Simulation summary

compound	space group	case	functional	remark	m_e* [mₑ]
GeSn4SiN8	Pm	-	WC	-	0.17
HfSnGeSiO8	P-1	-	RPBE	-	0.32
Sc2InGaSi4O14	C2	-	GGA-PBEsol	-	0.56
ZnCuF4	I4/mcm	-	GGA-PBE	doubtful	3.02
ScCl3	R-3	sheet, 2 layers	PBE+D3(BJ)	-	2.25
Sn4Se5S3	Cm	-	r²SCAN+D3(BJ)	doubtful	0.45
SiGe5N8	I-4	-	WC	-	0.26
Lu2AlGaO6	R3	-	GGA-PBEsol	-	0.38